Computed values

bare Mo(110), reaction MoO2Cl2 → MoO2Cl* + Cl* at a full inhibitor layer of 1,2,4-triazole (bound by triazole → C2H3N3*; 2.6 per nm²), less one molecule per cell,, 1.54 nm² cell
functional: rev-vdW-DF2//r2SCAN+rVV10
remark: not checked against measurements
energy change of reaction from isolated reactants to adsorbed products: -4.61 eV

otherwise H-terminated GaN(0001) slab with its in-plane lattice constants strained by +3.0%, reaction NH2* + H* → NH3(g) (recombinative desorption) at two neighbouring top atoms (Ga-NH2 and Ga-H), 0.75 ML H coverage, 1.11 nm² surface cell
functional: rev-vdW-DF2//r2SCAN+rVV10
remark: r2SCAN+rVV10 missed its lab check on barriers
activation barrier: 1.11 eV
E_a,rev (from adsorbed products): 0.58 eV
overall reaction barrier, maximum energy rise from any state to a subsequent state, including product desorption: 2.15 eV

the asymmetric 27.8° grain boundary (2 -8 7)/(-10 4 1) (Σ13) in fluorite AuAl2
functional: r²SCAN
remark: may depend on the cell's size
V_exc per unit area: 0.10 Å
min. Al-Al interatomic distance, d_min: 2.57 Å
shortest Al–Au interatomic distance: 2.49 Å
min. Au-Au interatomic distance, d_min: 2.96 Å

gas-phase oxidative addition of CH4 to RhCl(PF3) to form RhH(CH3)Cl(PF3)
functional: ωB97X-D3(BJ)
Hirshfeld charge of Rh in the first reactant: 0.35 e
separation between the C and H atoms of the second reactant's reacting bond: 1.10 Å
Mayer bond order of the reacting C-H bond in the second reactant: 1.00
Hirshfeld (stockholder) charge of carbon in the second reactant: -0.17 e

monoclinic hafnia, Mg-for-Hf substitution neighboring a Sn-for-Hf substitution, charge 0, atom: Mg with 7 O at 2.03 to 2.31 Å, part of the defect
functional: r2SCAN ΔSCF
remark: such values missed their lab check, which had only other elements; the frozen core may make Mg's shifts 10 to 20% too large
ΔE_B(Mg 2p) relative to Mg_Hf (q = -2): 0.59 eV
initial-state term of ΔE_B(Mg 2p) (reference: Mg on the Hf site, defect charge -2): 0.58 eV
final-state component of the Mg 2p CLS (vs. Mg_Hf with q = -2): 0.01 eV

gaseous tetrakis(dimethylamido)molybdenum (Mo(NMe2)4), N atom (bonded to 2 C and Mo; one of 4 alike), free molecule
functional: RPBE ΔSCF on r2SCAN+rVV10 geometries
remark: its lab check passed, but lacked some of these elements
vacuum-referenced N 1s core-level binding energy calibrated against one experimental peak: 403.03 eV
N 1s core-level shift with respect to N bound to 3 H atoms in gaseous NH3: -2.49 eV

an extra Zn atom in densified amorphous SiO2, mean over cells' lowest sites
functional: r²SCAN
remark: not checked against measurements; the glass is a bond-switching model
(2+/0) CTL above the VBM: 2.73 eV

zinc-blende indium(III) phosphide (F-43m, no. 216), O-for-P substitution, charge 0, spin 1/2, about Td symmetry, nucleus: In with 4 P at 2.56 to 2.58 Å, 6.38 Å from the atom with the most spin, mean of 12 alike
functional: r2SCAN on HSE06 geometries
Voronoi spin population of the atom: 0.008 electrons